Computed values

1. Ti3Nb2V2N7 (R3m), at 10 GPa: r2SCAN ΔV/V_0 -2.971 %
2. W2Pb2S5Se3 (P3m1), at 1.5 GPa: r2SCAN+rVV10 ΔV/V_0 -3.793 %
3. C4Cl3CoO4Si (R3), pressure: 1.5 GPa: HSE06+D3 ΔV/V_0 -11.80 %
4. C3MoTaTi (P3m1), pressure: 8 GPa: r2SCAN ΔV/V_0 -2.417 %
5. La2Pt3RhSn4 (P-4m2), pressure: 4 GPa: r2SCAN ΔV/V_0 -3.153 %
6. C3Cr5Ga2 (R-3m), pressure: 12 GPa: r2SCAN ΔV/V_0 -4.852 %
7. AuS2V (R-3m), pressure: 5 GPa: r2SCAN ΔV/V_0 -4.775 %
8. F2O6P2Ti (P-3), pressure: 1 GPa: HSE06+D3 ΔV/V_0 -3.765 %
9. BaAu2AlSn (P4/nmm), at 0.5 GPa: r2SCAN ΔV/V_0 -0.728 %
10. MoO2Si (P3m1), pressure: 2 GPa: r2SCAN+rVV10 ΔV/V_0 -1.803 %
11. TeZn (P6_3/mmc), pressure: 4 GPa: PBEsol ΔV/V_0 -7.938 %
12. CPb2Si (R3m), pressure: 1.5 GPa: r2SCAN ΔV/V_0 -2.494 %
13. Ni2In-type F2Sr (P6_3/mmc), pressure: 3 GPa: HSE06 ΔV/V_0 -4.529 %
14. Ag5Li3 (P4/mmm), pressure: 9 GPa: r2SCAN ΔV/V_0 -14.92 %
15. In4LaRh2Y (C2/m), pressure: 4.5 GPa: r2SCAN ΔV/V_0 -4.447 %
16. Cs3O4F (I4/mmm), at 4 GPa: r2SCAN ΔV/V_0 -12.48 %